First-principles data

Calculations on a nearest-neighbor Ga(Zn)–Zn(Ga) pair in ZnGaInO4 [P2/m] (Ga and Zn ordered in rows, charge +1, spin 1/2, about C1 symmetry, nucleus: Zn with 4 O at 1.95 to 2.04 Å, 2.04 Å from the atom with the most spin) with DD-PBE0 on HSE06 geometries yield a ⁶⁷Zn quadrupolar coupling constant CQ of 16.8 MHz and an integrated spin magnetization in the atom's Voronoi volume of 0.002 electrons. With hybrid DFT (HSE06), we obtain for N on O's site next to interstitial H in wurtzite ZnO [P63mc] (charge +1, spin 1/2, about Cs symmetry, nucleus: Zn with 3 O at 1.90 to 1.93 Å and 1 H at 2.09 Å, 2.76 Å from the atom with the most spin) a ⁶⁷Zn quadrupolar coupling constant CQ of 53.9 MHz, a nuclear quadrupole coupling asymmetry η of 0.15, an integrated spin magnetization in the atom's Voronoi volume of 0.004 electrons, a s-orbital spin population in the atom's PAW sphere of -0.002 electrons and a Nd↑ − Nd↓ in the atom's PAW sphere of 0.006 electrons.